First-principles data

According to r2SCAN, monoclinic Au2 Br2 Cl2 Hg1 in C2 has a mean electron effective mass of 0.43 electron masses.
According to PBEsol, SnHgS2 in P3m1 (remark: doubtful: it relaxed to a cell whose proportions differ from the given one's by over 8%) has a mean electron effective mass of 0.42 electron masses.
According to LDA (VWN), Na2LiP in P63/mmc has a mean electron effective mass of 0.14 electron masses.
At the r2SCAN level, tetragonal C5 Si4 Ti1 in I-4m2 (remark: doubtful) shows a mean electron effective mass of 1.65 electron masses.